DFT results

A Se_O center (site 4 of 4) in SnAl4O7 in Pmn21 (1 in 28) was studied in r2SCAN meta-GGA (remark: doubtful: the cell isn't fully relaxed), where its substitutional energy equals 5.20 eV.